Within DD-r2SCAN, sodium on the indium site in InP (net spin 1 μB at charge -1 and 0 μB at charge -2) is found to have a configuration coordinate displacement ΔQ for the -1/-2 transition of 3.83 amu^½ Å and a maximum displacement of any atom between the q = -1 and q = -2 geometries of 0.34 Å.
A defect pair of boron on the silicon site and carbon on the silicon site in beta-Si3N4 (net spin 2 μB at charge +1 and 1 μB at charge 0, in a metastable form at charge 0) was studied in r2SCAN, where its configuration coordinate displacement ΔQ for the +1/0 transition equals 1.31 amu^½ Å and its maximum displacement of any atom between the q = +1 and q = 0 geometries equals 0.22 Å.
Within DD-r2SCAN, a defect pair of substitutional bismuth and substitutional tellurium in Si (net spin 0 μB at charge +1 and 1 μB at charge 0) (remark: it has rearranged away from the named sites) is found to have a configuration coordinate displacement ΔQ for the +1/0 transition of 0.80 amu^½ Å and a maximum displacement of any atom between the q = +1 and q = 0 geometries of 0.05 Å.
Sc on Si's site next to a vacancy of Si in 4H-SiC [P63mc] (on the hexagonal site of Si and the quasi-cubic site of Si, net spin 3 μB at charge -2 and 2 μB at charge -3) was studied in DD-r2SCAN (remark: the same atoms are lower as another defect; the spin is unsure; the pair isn't bound at some charges), where its configuration coordinate displacement ΔQ for the -2/-3 transition equals 1.58 amu^½ Å and its maximum displacement of any atom between the q = -2 and q = -3 geometries equals 0.19 Å.
Within HSE06, copper on the silicon site in zinc blende Si0.5Ge0.5 (an ordered alloy, net spin 1 μB at charge 0 and 0 μB at charge -1) (remark: the spin is unsure) is found to have a configuration coordinate displacement ΔQ for the 0/-1 transition of 3.81 amu^½ Å and a maximum displacement of any atom between the q = 0 and q = -1 geometries of 0.17 Å.
Within HSE06, a defect pair of yttrium on the zirconium site and hydrogen at an interstitial site in ordered Hf0.5Zr0.5O2 [Pc] (net spin 1 μB at charge -1 and 0 μB at charge -2, in a metastable form at charge -1) (remark: one charge is never the lowest (negative U)) is found to have a configuration coordinate displacement ΔQ for the -1/-2 transition of 5.10 amu^½ Å and a maximum displacement of any atom between the q = -1 and q = -2 geometries of 0.57 Å.
Molybdenum on the aluminum site in corundum (Al2O3) (net spin 2 μB at charge +1 and 3 μB at charge 0) was studied in HISS, where its configuration coordinate displacement ΔQ for the +1/0 transition equals 0.92 amu^½ Å and its maximum displacement of any atom between the q = +1 and q = 0 geometries equals 0.08 Å.
Within HISS, a defect pair of a hafnium vacancy defect and hydrogen at an interstitial site in m-HfO2 (net spin 0 μB at charge -1 and 1 μB at charge -2, in a metastable form at charge -2) (remark: one charge is never the lowest (negative U)) is found to have a configuration coordinate displacement ΔQ for the -1/-2 transition of 6.44 amu^½ Å and a maximum displacement of any atom between the q = -1 and q = -2 geometries of 0.80 Å.
Within DD-r2SCAN, fluorine on the oxygen site in quartz-type GeO2 (net spin 1 μB at charge 0 and 0 μB at charge -1, in a metastable form at charge 0) (remark: one charge is never the lowest (negative U); it has rearranged away from the named sites) is found to have a configuration coordinate displacement ΔQ for the 0/-1 transition of 10.90 amu^½ Å and a maximum displacement of any atom between the q = 0 and q = -1 geometries of 0.94 Å.
Fe on Si's site in Si2N2O [Cmc21] (net spin 4 μB at charge 0 and 5 μB at charge -1) was studied in r2SCAN, where its configuration coordinate displacement ΔQ for the 0/-1 transition equals 1.55 amu^½ Å and its maximum displacement of any atom between the q = 0 and q = -1 geometries equals 0.18 Å.
S on O's site next to interstitial H in α-quartz SiO2 [P3221] (net spin 0 μB at charge +1 and 1 μB at charge 0, in a metastable form at charge 0) was studied in HISS (remark: one charge is never the lowest (negative U)), where its configuration coordinate displacement ΔQ for the +1/0 transition equals 2.56 amu^½ Å and its maximum displacement of any atom between the q = +1 and q = 0 geometries equals 1.47 Å.
Within HISS, rhenium on the titanium site in rutile (TiO2) (net spin 0 μB at charge +3 and 1 μB at charge +2) (remark: depends on the cell's size) is found to have a configuration coordinate displacement ΔQ for the +3/+2 transition of 2.09 amu^½ Å and a maximum displacement of any atom between the q = +3 and q = +2 geometries of 0.11 Å.